First-principles data

compound & space group & system & theory & remark & result \\
\hline
D03 Fe3Ga & - & P = 2 GPa & GGA-PBEsol & without LO-TO splitting & highest Γ-point phonon frequency 291 cm⁻¹ \\
SrIrNiZn & R3m & - & MACE-MPA-0 (machine-learned potential) & - & elastic stiffness constant C44 13.16 GPa; Hill-averaged Poisson ratio 0.319; vL (polycrystal) 3.674 km s⁻¹; vt (polycrystal) 1.894 km s⁻¹; θD from elastic constants 229.2 K \\
Ni3In2Se2 shandite & - & P = 8 GPa & LDA & - & near-Fermi-level density of states (DOS, window half-width ≈ 0.2 eV) 0.500 states/eV per atom \\
SrSnF6 & No. 149 & - & MS0 & - & cell volume per atom 17 Å³/atom \\
SrMgAl4 & No. 191 & +1% axial strain in the [11-20] direction & HISS & - & cell volume per atom 22 Å³/atom \\
CsNaCrCl6 & No. 149 & at the lattice parameters of CsNaMoCl6 & HSE & doubtful: the run may have ended in a false, metastable or unconverged electronic or spin state & calculated bandgap 0.0 eV \\
MoZr2TiN4 & No. 25 & - & HSE & - & near-Fermi-level density of states (DOS, window half-width ≈ 0.2 eV) 0.287 states/eV per atom \\
BeZnTe2 & I-42d & - & r2SCAN+D4 & doubtful: it includes the strain energy of another functional's geometry & E_f -0.5 eV atom⁻¹ \\
Sc4PAsBiSb & No. 10 & - & SOGGA & - & calculated bandgap 0.0 eV \\
ZrVAs & No. 69 & - & PET-MAD-S 1.6 (machine-learned potential) & - & highest Γ-point phonon frequency of the simulation cell 286.7 cm⁻¹ \\
SnHfO3 & No. 160 & (0001)-plane biaxial strain: -1.5% & GGA-PBEsol & - & lowest ω_opt(Γ) (< 0 if imaginary) 125.7 cm⁻¹; average high-frequency dielectric constant 5.863; direction-averaged n(0) 2.421; Δn (ne − no) -0.076 \\
tetragonal zircon BiVO4 & No. 141 & - & r2SCANh & - & calculated bandgap 3.6 eV \\
Mn3Si & No. 194 & at the lattice parameters of Mn3Ge & vdW-DF2 & - & net magnetization 1.2 μ_B/atom \\
Hf2WPd & No. 123 & +1.5% axial strain in the [110] direction & HSE & - & near-Fermi-level density of states (DOS, window half-width ≈ 0.2 eV) 0.538 states/eV per atom; mean Fermi speed 5.434 10⁵ m/s; strain energy 2.189 meV atom⁻¹; longitudinal stress in uniaxial tension (+) or compression (−) 2.832 GPa \\
Sr2PdAgN & No. 123 & - & HSE & - & near-Fermi-level density of states (DOS, window half-width ≈ 0.2 eV) 0.375 states/eV per atom; Voigt–Reuss–Hill shear modulus 30.12 GPa; Young's modulus (Voigt–Reuss–Hill average) 77.30 GPa; elastic stiffness constant C11 100.5 GPa; elastic stiffness constant C12 19.38 GPa; elastic stiffness constant C13 41.09 GPa \\
chalcopyrite-type ZnSnSb2 & - & (110)-plane biaxial strain: -0.75% & GAM & - & cell volume per atom 34 Å³/atom \\